Task: estimate the DD-PBE0 on HSE06 geometries result for the boron–nickel complex ($\mathrm{B_{Si}}$–$\mathrm{Ni_{i}}$) in diamond cubic Si (#227) (charge 0, spin 1/2, about Cs symmetry, nucleus: Ni with 1 B at 2.10 Å and 7 Si at 2.44 to 2.77 Å, part of the defect and with the most spin) (remark: transition-metal guests' couplings missed their lab check; another electronic state than HSE06's; much of the isotropic part may be the PAW potential's error; the orbital term is left out, and may be large).
Answer: isotropic ⁶¹Ni hyperfine interaction 14.5 MHz

Q: What does r2SCAN on HSE06 geometries give for a nickel atom occupying a zinc lattice site in wurtzite ZnO (#186) (charge 0, spin 1, about Cs symmetry, nucleus: Ni with 4 O at 1.96 to 1.99 Å, part of the defect and with the most spin) (remark: transition-metal guests' couplings missed their lab check; much of the isotropic part may be the PAW potential's error; the orbital term is left out, and may be large)?
A: The isotropic ⁶¹Ni hyperfine interaction is 50.7 MHz.